Ba2SBr2 (#166) / GW (G0W0 from HSE06) / calculated smallest direct gap 5.574 eV
Mg3GaN3 (P63/mmc) / PET-OMat-S (machine-learned potential) / lowest optical phonon at the zone centre (negative if imaginary) 58.78 cm⁻¹
HfNb2Pd15Si3 (#65), ε = +1.6% along [010], all other strain components zero / DFT-r2SCAN / calculated band gap 0.00 eV
SrCdS2O8 (#148) / r2SCAN+rVV10 (remark: doubtful: it includes the strain energy of another functional's geometry) / formation energy -2.07 eV/atom
COS (#160), at p = 3 GPa / HSE06+D3 / lattice constant a 5.687 Å / lattice constant c 5.603 Å / density 1.907 g/cm³ / mean distance to the nearest neighbour 1.288 Å / shortest distance from O to its first shell of neighbours 1.161 Å / longest distance from O to its first shell of neighbours 1.161 Å [measured: COS (F0_2, R3m) at ambient pressure: a = 6.21, c = 5.87 Å (below 135 K)]
Cu2ZnSnS4 (I-4), +2.4% biaxial strain in the (110) plane, other dimensions held / DFT-r2SCAN / calculated band gap 0.38 eV
C15 ScCo2, keeping the UCo2 lattice / DFT-PBEsol / lowest optical phonon at the zone centre (negative if imaginary) 155.3 cm⁻¹
V5Mo3 (P4/mmm), -1.2% uniaxial strain along [001] / MS-B86bl / density of states within about 0.2 eV of the Fermi level 1.032 states/eV per atom
VPd7 (#139), biaxially strained by +3% in the (110) plane / GFN1-xTB (tight binding) / volume 15.3 Å³/atom
AuTaBr6 (#148), at p = 2 GPa / DFT-HSE06 / change in volume -8.616 %
ZnO (#156), biaxially strained by +1.2% in the (0001) plane / rigid-ion Morse (force field) / energy relative to the unstrained cell 2.259 meV/atom / mean in-plane stress, positive in tension 2.573 GPa
UNiSn5 (#123) / PBEsol+SOC / density of states within about 0.2 eV of the Fermi level 1.068 states/eV per atom / largest spin moment on one atom 1.623 μB / largest orbital moment on one atom, in size 2.237 μB
BaSr2MgTe4 (#10) / MS-PBEl / hole mass (harmonic mean over directions) 0.383 m_e
Ag2SnSe3 (#36) / DFT-r2SCAN / longest distance from Ag to its first shell of neighbours 2.696 Å
CsGaSe3 (#9), +3% shear deformation between [100] and [010] / DFT-r2SCAN / hole mass (harmonic mean over directions) 1.520 m_e / energy relative to the unstrained cell 0.798 meV/atom / shear stress 0.249 GPa
NbS3-I (#2), biaxially strained by +0.8% in the (001) plane / rev-vdW-DF2 / volume 19.2 Å³/atom